rev-vdW-DF2 predicts that Sn2BiSb3Te8 [Cm] (+1.5% biaxial strain in the (100) plane) has a d_max from Te to its first coordination shell of 3.262 Å and a strain along the (100) plane normal of -1.672 %. PBEsol gives Cd3HgTe4 [Cm, monoclinic] (-1% isotropic strain within the (100) plane) a d_max from Te to its first coordination shell of 2.814 Å and a strain along the (100) plane normal of 0.845 %. PBE+D3(BJ) gives antimony tritelluride (Sb2Te3) [Pnma, orthorhombic] (+2% isotropic strain within the (100) plane) a d_max from Te to its first coordination shell of 3.342 Å and a strain along the (100) plane normal of -2.044 %. PBE predicts that CdIn2Se2Te2 [C2, monoclinic] (-3% uniaxial strain parallel to [100]) has a d_max from Te to its first coordination shell of 2.851 Å and a mean strain normal to the load axis of 0.813 %. PBE gives GaIn3Se2Te2 [F222, orthorhombic] (+0.5% isotropic strain within the (100) plane) a d_max from Te to its first coordination shell of 2.840 Å and a strain along the (100) plane normal of -0.211 %. PBE gives AgTe [Pnma] (-2.4% biaxial strain in the (001) plane) a d_max from Te to its first coordination shell of 3.361 Å and a strain along the (001) plane normal of 3.188 %. PBE gives MoRuSe2Te2 [P2/m, monoclinic] (under 1 GPa) a d_max from Te to its first coordination shell of 2.884 Å and a relative change in volume ΔV/V0 of -0.989 %. PBE+D3(BJ) predicts that MoRe2Te8W [Pm, monoclinic] (under 3 GPa) has a d_max from Te to its first coordination shell of 2.794 Å and a relative change in volume ΔV/V0 of -5.450 %. r2SCAN gives In2Sb2Se3Te3 [Imm2, orthorhombic] (-1% uniaxial strain parallel to [001]) a d_max from Te to its first coordination shell of 3.302 Å and a mean strain normal to the load axis of 0.316 %. PBE gives Pb8S2Se3Te3 [Pmm2, orthorhombic] (-1% uniaxial strain parallel to [001]) a d_max from Te to its first coordination shell of 3.413 Å and a mean strain normal to the load axis of 0.112 %. PBE+D3(BJ) predicts that SeTeW [Pm, monoclinic] (+1% isotropic strain within the (001) plane) has a d_max from Te to its first coordination shell of 2.824 Å and a strain along the (001) plane normal of -1.415 %. r2SCAN+D3(BJ) predicts that S5Te3V2W2 [Cm, monoclinic] (-2.4% isotropic strain within the (100) plane) has a d_max from Te to its first coordination shell of 2.724 Å and a strain along the (100) plane normal of 1.557 %. PBE+D3(BJ) predicts that Mo4S4SeTe3 [Cm, monoclinic] (+1.6% isotropic strain within the (100) plane) has a d_max from Te to its first coordination shell of 2.718 Å and a strain along the (100) plane normal of -0.668 %. PBE+D3(BJ) predicts that Bi4Sb2Te9 [C2/m, monoclinic] (-1.5% uniaxial strain parallel to [010]) has a d_max from Te to its first coordination shell of 3.235 Å and a mean strain normal to the load axis of 0.494 %. PBE gives Cd2S3Sn2Te [Pmmm, orthorhombic] (under 3 GPa) a d_max from Te to its first coordination shell of 2.969 Å and a relative change in volume ΔV/V0 of -4.790 %. r2SCAN gives Cd3Mg2Te6Zn [C222, orthorhombic] (+1% uniaxial strain parallel to [100]) a d_max from Te to its first coordination shell of 2.846 Å and a mean strain normal to the load axis of -0.387 %.